According to HISS, a Si dangling bond (backed by three O) with added NH2 near the interface of SiO2 on Si0.5Ge0.5(001) strained to Si (3.2 Å from interface 2 on the amorphous SiO₂ side) (remark: one site in one model; shallow levels aren't counted; a lower structure may be missing; its depth differs with its charge) has a thermodynamically stable charge state for all Fermi levels in the Si₀.₅Ge₀.₅ gap of 0.00 e.
According to r²SCAN, a Si DB (Ge, O and Si back bonds) + Cl near the interface of HfO₂/SiO₂ with Si₀.₅Ge₀.₅(001) pseudomorphic to Si (interface 4: lower (001) face of Si₀.₅Ge₀.₅ abutting SiO₂, 0.4 Å into Si₀.₅Ge₀.₅) (remark: one site in one model; shallow levels aren't counted; a lower structure may be missing) has a thermodynamically stable charge state for all Fermi levels in the Si₀.₅Ge₀.₅ gap of 0.00 e.